1. gas-phase reaction In(NEt2)3 + NH3 → In(NH2)(NEt2)2 + HNEt2: transition-state theory on ωB97M-V//PBE0-D3(BJ) (remark: not checked against measurements; the saddle lies below the separated products; the reactants first form a complex; the barrier from the reactants' complex may be much higher) log10 of the pseudo-first-order rate constant in s⁻¹ at 100 Pa of co-reactant and 200 °C 3.9, log10 of the pseudo-first-order rate constant in s⁻¹ at 100 Pa of co-reactant and 300 °C 3.5, log10 of the pseudo-first-order rate constant in s⁻¹ at 100 Pa of co-reactant and 400 °C 3.3
2. gas-phase reaction Zn(NMe2)2 + H2S → Zn(NMe2)(SH) + HNMe2: transition-state theory on CCSD(T)//PBE0-D3(BJ) (remark: not checked against measurements; the reactants first form a complex; the barrier from the reactants' complex may be much higher) log10 of the pseudo-first-order rate constant in s⁻¹ at 100 Pa of co-reactant and 200 °C 4.1, log10 of the pseudo-first-order rate constant in s⁻¹ at 100 Pa of co-reactant and 300 °C 3.9, log10 of the pseudo-first-order rate constant in s⁻¹ at 100 Pa of co-reactant and 400 °C 3.7
3. the gas-phase reaction GeBr4 + HF → GeFBr3 + HBr: transition-state theory on ωB97M(2)//PBE0-D3(BJ) (remark: not checked against measurements; the barrier from the reactants' complex may be much higher) log10 of the pseudo-first-order rate constant in s⁻¹ at 100 Pa of co-reactant and 200 °C -10.6, log10 of the pseudo-first-order rate constant in s⁻¹ at 100 Pa of co-reactant and 300 °C -8.1, log10 of the pseudo-first-order rate constant in s⁻¹ at 100 Pa of co-reactant and 400 °C -6.4
4. the gas-phase reaction Y(MeCp)3 + HF → Y(MeCp)2F + MeCpH: transition-state theory on ωB97M-V (remark: not checked against measurements; the reactants first form a complex; the barrier from the reactants' complex may be much higher) log10 of the pseudo-first-order rate constant in s⁻¹ at 100 Pa of co-reactant and 200 °C 6.8, log10 of the pseudo-first-order rate constant in s⁻¹ at 100 Pa of co-reactant and 300 °C 6.2, log10 of the pseudo-first-order rate constant in s⁻¹ at 100 Pa of co-reactant and 400 °C 5.8
5. gas-phase reaction Si(OtBu)4 + NH3 → Si(NH2)(OtBu)3 + tBuOH: transition-state theory on PBE0-D3(BJ) (remark: not checked against measurements; the barrier from the reactants' complex may be much higher) log10 of the pseudo-first-order rate constant in s⁻¹ at 100 Pa of co-reactant and 200 °C -15.2, log10 of the pseudo-first-order rate constant in s⁻¹ at 100 Pa of co-reactant and 300 °C -12.1, log10 of the pseudo-first-order rate constant in s⁻¹ at 100 Pa of co-reactant and 400 °C -9.9
6. the gas-phase reaction TaBr5 + HF → TaFBr4 + HBr: transition-state theory on PBE0-D3(BJ) (remark: not checked against measurements; the reactants first form a complex; the barrier from the reactants' complex may be much higher) log10 of the pseudo-first-order rate constant in s⁻¹ at 100 Pa of co-reactant and 200 °C 2.6, log10 of the pseudo-first-order rate constant in s⁻¹ at 100 Pa of co-reactant and 300 °C 2.7, log10 of the pseudo-first-order rate constant in s⁻¹ at 100 Pa of co-reactant and 400 °C 2.7
7. gas-phase reaction Zn(OMe)2 + H2O → Zn(OH)(OMe) + MeOH: transition-state theory on ωB97M-V//PBE0-D3(BJ) (remark: not checked against measurements; the saddle lies below the separated products; the reactants first form a complex; the barrier from the reactants' complex may be much higher) log10 of the pseudo-first-order rate constant in s⁻¹ at 100 Pa of co-reactant and 200 °C 4.8, log10 of the pseudo-first-order rate constant in s⁻¹ at 100 Pa of co-reactant and 300 °C 4.4, log10 of the pseudo-first-order rate constant in s⁻¹ at 100 Pa of co-reactant and 400 °C 4.1
8. gas-phase reaction AlF3 + H2O → AlF2(OH) + HF: transition-state theory on ωB97M-V//PBE0-D3(BJ) (remark: not checked against measurements; the saddle lies below the separated products; the barrier from the reactants' complex may be much higher) log10 of the pseudo-first-order rate constant in s⁻¹ at 100 Pa of co-reactant and 200 °C 2.0, log10 of the pseudo-first-order rate constant in s⁻¹ at 100 Pa of co-reactant and 300 °C 2.3, log10 of the pseudo-first-order rate constant in s⁻¹ at 100 Pa of co-reactant and 400 °C 2.6
9. the gas-phase reaction LaMe3 + NH3 → LaMe2(NH2) + CH4: transition-state theory on PBE0-D3(BJ) (remark: not checked against measurements; the reactants first form a complex; the barrier from the reactants' complex may be much higher) log10 of the pseudo-first-order rate constant in s⁻¹ at 100 Pa of co-reactant and 300 °C 6.8, log10 of the pseudo-first-order rate constant in s⁻¹ at 100 Pa of co-reactant and 400 °C 6.2
10. the gas-phase reaction GaEt3 + HF → GaEt2F + C2H6: transition-state theory on r2SCAN-D4//PBE0-D3(BJ) (remark: not checked against measurements; the barrier from the reactants' complex may be much higher) log10 of the pseudo-first-order rate constant in s⁻¹ at 100 Pa of co-reactant and 200 °C 3.6, log10 of the pseudo-first-order rate constant in s⁻¹ at 100 Pa of co-reactant and 300 °C 3.5, log10 of the pseudo-first-order rate constant in s⁻¹ at 100 Pa of co-reactant and 400 °C 3.5
11. the gas-phase reaction WF4 + H2 → WHF3 + HF: transition-state theory on CCSD(T)//PBE0-D3(BJ) (remark: not checked against measurements; the products need a change of spin; oxidative addition wasn't searched) log10 of the pseudo-first-order rate constant in s⁻¹ at 100 Pa of co-reactant and 200 °C -11.6, log10 of the pseudo-first-order rate constant in s⁻¹ at 100 Pa of co-reactant and 300 °C -8.8, log10 of the pseudo-first-order rate constant in s⁻¹ at 100 Pa of co-reactant and 400 °C -6.9
12. the gas-phase reaction SiMe2(OMe)2 + HF → SiMeF(OMe)2 + CH4: transition-state theory on r2SCAN-D4//PBE0-D3(BJ) (remark: not checked against measurements; the barrier from the reactants' complex may be much higher) log10 of the pseudo-first-order rate constant in s⁻¹ at 100 Pa of co-reactant and 200 °C -10.2, log10 of the pseudo-first-order rate constant in s⁻¹ at 100 Pa of co-reactant and 300 °C -8.0, log10 of the pseudo-first-order rate constant in s⁻¹ at 100 Pa of co-reactant and 400 °C -6.4
13. gas-phase reaction SiI4 + H2S → SiI3(SH) + HI: transition-state theory on r2SCAN-D4//PBE0-D3(BJ) (remark: not checked against measurements; the barrier from the reactants' complex may be much higher) log10 of the pseudo-first-order rate constant in s⁻¹ at 100 Pa of co-reactant and 200 °C -10.2, log10 of the pseudo-first-order rate constant in s⁻¹ at 100 Pa of co-reactant and 300 °C -7.8, log10 of the pseudo-first-order rate constant in s⁻¹ at 100 Pa of co-reactant and 400 °C -6.2
14. gas-phase reaction Zr(MeCp)2Me(OMe) + H2O → Zr(MeCp)Me(OH)(OMe) + MeCpH: transition-state theory on PBE0-D3(BJ) (remark: not checked against measurements; the barrier from the reactants' complex may be much higher) log10 of the pseudo-first-order rate constant in s⁻¹ at 100 Pa of co-reactant and 200 °C -6.5, log10 of the pseudo-first-order rate constant in s⁻¹ at 100 Pa of co-reactant and 300 °C -4.9, log10 of the pseudo-first-order rate constant in s⁻¹ at 100 Pa of co-reactant and 400 °C -3.8
15. the gas-phase reaction MoOCl4 + H2 → Mo(O)HCl3 + HCl: transition-state theory on ωB97M-V//PBE0-D3(BJ) (remark: not checked against measurements) log10 of the pseudo-first-order rate constant in s⁻¹ at 100 Pa of co-reactant and 200 °C -10.9, log10 of the pseudo-first-order rate constant in s⁻¹ at 100 Pa of co-reactant and 300 °C -8.3, log10 of the pseudo-first-order rate constant in s⁻¹ at 100 Pa of co-reactant and 400 °C -6.5
16. gas-phase reaction Mn(EtCp)2 + NH3 → Mn(EtCp)(NH2) + EtCpH: transition-state theory on ωB97M(2)//PBE0-D3(BJ) (remark: not checked against measurements; the functionals disagree widely; a ground state's spin is unsure; the products need a change of spin; the barrier from the reactants' complex may be much higher) log10 of the pseudo-first-order rate constant in s⁻¹ at 100 Pa of co-reactant and 200 °C -22.0, log10 of the pseudo-first-order rate constant in s⁻¹ at 100 Pa of co-reactant and 300 °C -17.7, log10 of the pseudo-first-order rate constant in s⁻¹ at 100 Pa of co-reactant and 400 °C -14.7
17. gas-phase reaction BH3 + H2S → BH2(SH) + H2: transition-state theory on ωB97M(2)//PBE0-D3(BJ) (remark: not checked against measurements; the barrier from the reactants' complex may be much higher) log10 of the pseudo-first-order rate constant in s⁻¹ at 100 Pa of co-reactant and 200 °C 1.0, log10 of the pseudo-first-order rate constant in s⁻¹ at 100 Pa of co-reactant and 300 °C 1.4, log10 of the pseudo-first-order rate constant in s⁻¹ at 100 Pa of co-reactant and 400 °C 1.7
18. gas-phase reaction WCp2H2 + NH3 → WCpH2(NH2) + CpH: transition-state theory on PBE0-D3(BJ) (remark: not checked against measurements; the saddle lies below the separated products; the barrier from the reactants' complex may be much higher) log10 of the pseudo-first-order rate constant in s⁻¹ at 100 Pa of co-reactant and 200 °C -17.1, log10 of the pseudo-first-order rate constant in s⁻¹ at 100 Pa of co-reactant and 300 °C -13.7, log10 of the pseudo-first-order rate constant in s⁻¹ at 100 Pa of co-reactant and 400 °C -11.2
19. gas-phase reaction Ru(EtCp)(dmpd) + HF → Ru(EtCp)F + Hdmpd, dmpd: 2,4-dimethylpentadienyl: transition-state theory on PBE0-D3(BJ) (remark: not checked against measurements; the saddle lies below the separated products; the barrier from the reactants' complex may be much higher) log10 of the pseudo-first-order rate constant in s⁻¹ at 100 Pa of co-reactant and 200 °C -7.4, log10 of the pseudo-first-order rate constant in s⁻¹ at 100 Pa of co-reactant and 300 °C -4.2, log10 of the pseudo-first-order rate constant in s⁻¹ at 100 Pa of co-reactant and 400 °C -2.6
20. gas-phase reaction CuCp2 + H2O → CuCp(OH) + CpH: transition-state theory on r2SCAN-D4//PBE0-D3(BJ) (remark: not checked against measurements; the saddle lies below the separated products; the barrier from the reactants' complex may be much higher) log10 of the pseudo-first-order rate constant in s⁻¹ at 100 Pa of co-reactant and 200 °C -1.3, log10 of the pseudo-first-order rate constant in s⁻¹ at 100 Pa of co-reactant and 300 °C -0.6, log10 of the pseudo-first-order rate constant in s⁻¹ at 100 Pa of co-reactant and 400 °C -0.2
21. the gas-phase reaction In(OtBu)3 + H2S → In(OtBu)2(SH) + tBuOH: transition-state theory on r2SCAN-D4//PBE0-D3(BJ) (remark: not checked against measurements; the saddle lies below the separated products; the reactants first form a complex; the barrier from the reactants' complex may be much higher; at the collision or kT/h limit) log10 of the pseudo-first-order rate constant in s⁻¹ at 100 Pa of co-reactant and 200 °C 6.8, log10 of the pseudo-first-order rate constant in s⁻¹ at 100 Pa of co-reactant and 300 °C 6.8
22. the gas-phase reaction MoMe6 + NH3 → MoMe5(NH2) + CH4: transition-state theory on ωB97M(2)//PBE0-D3(BJ) (remark: not checked against measurements; the barrier from the reactants' complex may be much higher) log10 of the pseudo-first-order rate constant in s⁻¹ at 100 Pa of co-reactant and 200 °C -6.7, log10 of the pseudo-first-order rate constant in s⁻¹ at 100 Pa of co-reactant and 300 °C -5.2, log10 of the pseudo-first-order rate constant in s⁻¹ at 100 Pa of co-reactant and 400 °C -4.0
23. gas-phase reaction MoI4 + H2 → MoHI3 + HI: transition-state theory on CCSD(T)//PBE0-D3(BJ) (remark: not checked against measurements; oxidative addition wasn't searched) log10 of the pseudo-first-order rate constant in s⁻¹ at 100 Pa of co-reactant and 200 °C -9.0, log10 of the pseudo-first-order rate constant in s⁻¹ at 100 Pa of co-reactant and 300 °C -6.5, log10 of the pseudo-first-order rate constant in s⁻¹ at 100 Pa of co-reactant and 400 °C -4.8
24. gas-phase reaction BBr3 + NH3 → BBr2(NH2) + HBr: transition-state theory on CCSD(T)//PBE0-D3(BJ) (remark: not checked against measurements; the barrier from the reactants' complex may be much higher) log10 of the pseudo-first-order rate constant in s⁻¹ at 100 Pa of co-reactant and 200 °C 1.7, log10 of the pseudo-first-order rate constant in s⁻¹ at 100 Pa of co-reactant and 300 °C 1.8, log10 of the pseudo-first-order rate constant in s⁻¹ at 100 Pa of co-reactant and 400 °C 1.9